With BEEF-vdW (VASP, free layers: 2, k points: 12, layers: 4), we obtain for O adsorbed on monolayer Tc on Pd(111) under +2% strain an adsorption energy of oxygen at a coverage of 1/4 ML of -3.95 eV.
With r²SCAN (our DFT code, on a learned potential's structure, mesh ang: 32), we obtain for a Σ = 5 (310) boundary in copper containing carbon in interstitial void 1 a segregation energy normalized by the number of defects of -0.61 eV.
With CCSD(T) at the basis limit, we obtain for the GeH2 + H3Ge–NH2 insertion reaction an insertion barrier height of -7.59 kJ mol⁻¹ and a ΔE of reaction of -175.28 kJ mol⁻¹.
Calculations on As substituting for Ge in plane 1 (site 2, 2 Ge and 2 Si neighbors) at the a-Ti0.50(Si,Ge)0.50/Si0.5Ge0.5 interface, sample 7 with r²SCAN (VASP, relaxed, k points: 4) yield a dopant segregation energy referenced to the bulk of -0.61 eV, an electron barrier height shift of -0.390 eV and a ΔV on dopant incorporation of -0.349 Å³.
With r²SCAN (VASP, relaxed), we obtain for Ga for Si in plane 2 (site 1, with 2 Ge and 2 Si as neighbours) at a contact of amorphous Ti0.50(Si,Ge)0.50 on Si0.5Ge0.5, wide sample 7 a dopant segregation energy referenced to the bulk of -0.64 eV, an electron barrier height shift of 0.140 eV and a ΔV on dopant incorporation of 0.142 Å³.
With the mean of r²SCAN and BEEF-vdW, we obtain for O/Pt(1 ML)/Pd/Zn(0001) (ε = +4%) an adsorption energy of oxygen at a coverage of 1/4 ML of -0.96 eV and a layer inversion energy for the two outermost layers under adsorbed oxygen of -0.042 eV atom⁻¹.
With r²SCAN (our DFT code, on VASP's structure), we obtain for S substituting for Si in atomic layer 1 of the interface between amorphous Ti0.50Si0.50 and Si (site 2, coordinated by 2 Ti and 3 Si, sample 13) a dopant segregation energy referenced to the bulk of -1.56 eV and an electron barrier height shift of -0.180 eV.
With the mean of r²SCAN and BEEF-vdW, we obtain for O adsorbed on monolayer Ti on Pt(111) under +2% strain an adsorption energy of oxygen at a coverage of 1/4 ML of -6.63 eV and a layer inversion energy for the two outermost layers under adsorbed oxygen of 1.3 eV atom⁻¹.
Calculations on O/Ir_2ML/Pt(111) (+0.6% strain) with the mean of r²SCAN and BEEF-vdW yield an adsorption energy of oxygen at a coverage of 1/4 ML of -1.85 eV, a change in work function at a coverage of 1/4 monolayer of 0.07 eV and a layer inversion energy for the two outermost layers under adsorbed oxygen of 0.00 eV atom⁻¹.
With HSE06 (VASP, unrelaxed, k points: 2), we obtain for P for Si in plane 2 (site 1, with 4 Si as neighbours) at a contact of amorphous Ti0.33Si0.67 on Si, sample 3 a dopant segregation energy referenced to the bulk of -0.68 eV and an electron barrier height shift of -0.677 eV.
Calculations on a Σ11(113) cobalt grain boundary containing an interstitial hydrogen impurity at site 1 with r²SCAN (VASP, grain ang: 14, mesh ang: 45, relaxed ang: 9) yield a segregation energy normalized by the number of defects of -0.1 eV.
With r²SCAN (our DFT code, on a learned potential's structure, coarse mesh), we obtain for the Ru (21-30) GB + O interstitial (site #1) a segregation energy normalized by the number of defects of -2.21 eV.
Calculations on Si(110)/SiO2 interface model E with B hopping along Si³⁺-O-Si³⁺ (site 21, θ(Si-O-Si) = 139°, net charge +1) with r²SCAN (VASP, on a learned potential's structure, mesh: 2) yield an E_mig of 1.52 eV.
Calculations on B substituting for Si in atomic layer 2 of the interface between amorphous Ti0.50Si0.50 and Si (site 2, coordinated by 1 Ti and 4 Si, sample 26) with r²SCAN (our DFT code, on VASP's structure) yield a dopant segregation energy referenced to the bulk of -0.8 eV and an electron barrier height shift of 0.09 eV.
Calculations on P for Ge in plane 4 (site 3, with 1 Ge and 3 Si as neighbours) at a contact of amorphous Ti0.50(Si,Ge)0.50 on Si0.5Ge0.5, sample 6 with HSE06 (VASP, unrelaxed) yield a dopant segregation energy referenced to the bulk of -0.51 eV and an electron barrier height shift of -0.750 eV.
With r²SCAN (our DFT code, k points: 12), we obtain for oxygen on Pd(111) at -3% strain an adsorption energy of oxygen at a coverage of 1/4 ML of -1.22 eV and an E_ads(O) from 1/4 to 1/2 ML of -0.44 eV.
With HSE06 + SOC, we obtain for the amorphous Ti0.50(Si,Ge)0.50 contact to Si0.5Ge0.5 with Sb replacing Ge in the film (wide sample 4, site 6, neighbouring atoms 5 Ti, 1 Ge and 1 Si) a dopant segregation energy referenced to the bulk of -0.86 eV and an electron barrier height shift of -0.004 eV.
With r²SCAN (our DFT code, on a learned potential's structure), we obtain for a Σ11(113) grain boundary in Rh with C in hole 1 and H in hole 2 a resistance-area product of 0.524 fΩ m².
With HSE06 + SOC, we obtain for Sn for Si in plane 1 (site 3, with 4 Ti and 2 Si as neighbours) at a contact of amorphous Ti0.50Si0.50 on Si, sample 7 a dopant segregation energy referenced to the bulk of -0.01 eV and an electron barrier height shift of -0.016 eV.
Calculations on oxygen on the (111) face of aluminum after a 1000-langmuir dose of O2 at 250 K with kinetic Monte Carlo on the mean of r²SCAN and BEEF-vdW (remark: a bulk oxide is more stable) yield an O* coverage of 1 ML.
With r²SCAN, we obtain for substitutional In on Si site 1 (2 Ge and 2 Si neighbors) in layer 4 of the a-Ti0.62(Si,Ge)0.38/Si0.5Ge0.5 interface (sample 1) a ΔV on dopant incorporation of 7.99 Å³, an E_res after dopant removal of 0.00044 eV and a magnitude of the residual volume change ΔV_res after dopant removal of 0.019 Å³.
With HSE06 + SOC, we obtain for Se for Ge in plane 4 (site 3, with 1 Ge and 3 Si as neighbours) at a contact of amorphous Ti0.33(Si,Ge)0.67 on Si0.5Ge0.5, sample 4 a dopant segregation energy referenced to the bulk of -0.46 eV and an electron barrier height shift of -0.452 eV.
With PET-MAD (a learned potential), we obtain for O adsorbed on monolayer Ni on Cu(111) under +7.5% strain an adsorption energy of oxygen at a coverage of 1/4 ML of -4.26 eV, an E_ads(O) from 1/4 to 1/2 ML of -3.55 eV, an adsorption energy E_ads of the O added between 1/2 and 1 ML of -2.08 eV and a ν(O–surface) at 1/4 ML coverage of 411 cm^-1.
With the mean of r²SCAN and BEEF-vdW, we obtain for oxygen on a monolayer of Ir on Ru on Rh(111) at +2% strain an adsorption energy of oxygen at a coverage of 1/4 ML of -1.54 eV, a change in work function at a coverage of 1/4 monolayer of 0.16 eV and a layer inversion energy for the two outermost layers under adsorbed oxygen of -0.33 eV atom⁻¹.
Calculations on the a-SiO2 model D O migration path O→Si⁴⁺→O (site 60, θ(Si-O-Si) = 127°, 130°) with HSE06 yield an E_mig of 2.34 eV.
Calculations on oxygen on the (0001) face of osmium after a 30-langmuir dose of O2 at 200 K with kinetic Monte Carlo on BEEF-vdW (VASP) yield an O* coverage of 0.72 ML.
Calculations on O on Sc(0001) under +3% strain with RPA (GPAW) yield an adsorption energy of oxygen at a coverage of 1/4 ML of -6.70 eV and an E_ads(O) from 1/4 to 1/2 ML of -6.69 eV.
Calculations on O/Re/Ir/Re(0001) at -1% strain with the mean of r²SCAN and BEEF-vdW yield an adsorption energy of oxygen at a coverage of 1/4 ML of -3.49 eV, a ν(O–surface) at 1/4 ML coverage of 541 cm^-1 and a layer inversion energy for the two outermost layers under adsorbed oxygen of 0.59 eV atom⁻¹.
With CCSD(T) at the basis limit, we obtain for the insertion of Al(CH3) into H3Si-OH a binding energy of the pre-reaction complex of 26.78 kJ mol⁻¹, an insertion barrier height of 9.79 kJ mol⁻¹ and a ΔE of reaction of -167.31 kJ mol⁻¹.
Calculations on O2 on a Pd monolayer on Au(111) with 1/4 ML of preadsorbed O with r²SCAN (our DFT code, free layers: 2, k points: 12, layers: 4) yield an O2 dissociation activation energy Ea of 0.43 eV, an energy of dissociative adsorption of O2 of -1.96 eV and a WF before O2 adsorption of 5.63 eV.
Calculations on a Σ3 (111) twin boundary in molybdenum with r²SCAN (VASP, on a learned potential's structure, cutoff ev: 450, grain ang: 15, mesh ang: 45, relaxed ang: 10, semicore: True) yield a γGB of 2.062 J/m².
With the mean of r²SCAN and BEEF-vdW, we obtain for oxygen on Pt_ML/Ag/Au(111) an adsorption energy of oxygen at a coverage of 1/4 ML of -1.55 eV, an E_ads(O) from 1/4 to 1/2 ML of -0.87 eV, an adsorption energy E_ads of the O added between 1/2 and 1 ML of 0.57 eV, a change in work function at a coverage of 1/4 monolayer of -0.16 eV, a ν(O–surface) at 1/4 ML coverage of 363 cm^-1 and a layer inversion energy for the two outermost layers under adsorbed oxygen of 0.42 eV atom⁻¹.